Computed values

We ran PET-OMAD-S (machine-learned potential) on Bi3Ga2In in P3m1, trigonal ((10-10)-plane biaxial strain: +2.25%) and found that its energy relative to the unstrained structure is 6.329 meV/atom and its average in-plane stress (σ_xx + σ_yy)/2 (tensile > 0) is 1.349 GPa.